beta-SiC, defect pair of a C vacancy and a Si vacancy (V_{C}–V_{Si}), 3C structure, net charge 0, electron spin 1, approximate point group C3v
functional: HSE06
remark: such values missed their lab check; not corrected for spin contamination
zero-field splitting D (spin-spin part only): 1931 MHz
size of the zero-field splitting E (spin-spin part only): 0.00 MHz

monoclinic Ga2O3, interstitial N atom (N_{i}), +1 charge state, spin-1, near-Cs symmetry
functional: HSE06
remark: such values missed their lab check; not corrected for spin contamination; values under 150 MHz may be the supercell's
zero-field splitting D (spin-spin part only): 31412 MHz
size of the zero-field splitting E (spin-spin part only): 17 MHz

diamond (C), Mg on a lattice site (Mg_{C}), 0 charge state, spin-1, near-C_3v symmetry
functional: DD-PBE0 on HSE06 geometries
remark: such values missed their lab check; not corrected for spin contamination
zero-field splitting D (spin-spin part only): 2181 MHz
size of the zero-field splitting E (spin-spin part only): 0.00 MHz

Si, defect pair of Ga on a lattice site and a lattice vacancy (Ga_{Si}–V_{Si}), -1 charge state, spin-1, near-C_3v symmetry
functional: PBEsol on HSE06 geometries
remark: such values missed their lab check; not corrected for spin contamination
zero-field splitting D (spin-spin part only): 562 MHz
size of the zero-field splitting E (spin-spin part only): 0.00 MHz

monoclinic HfO2 [P2_1/c, monoclinic], defect pair of a N dopant on an O site and a N dopant on an O site (N_{O}–N_{O}), charge +2, spin 1, on the O site with 3 Hf at a mean 2.08 Å and the O site with 3 Hf at a mean 2.08 Å, about C1 symmetry
functional: HSE06
remark: such values missed their lab check; not corrected for spin contamination; values under 150 MHz may be the supercell's
zero-field splitting D (spin-spin part only): 18472 MHz
size of the zero-field splitting E (spin-spin part only): 83 MHz

alpha-quartz SiO2 [P3221], N on O's site, charge +1, spin 1, about C1 symmetry
functional: PBEsol on HSE06 geometries
remark: such values missed their lab check; HSE06, which gave the structure, may spread the hole too far; not corrected for spin contamination
zero-field splitting D (spin-spin part only): 38264 MHz
size of the zero-field splitting E (spin-spin part only): 209 MHz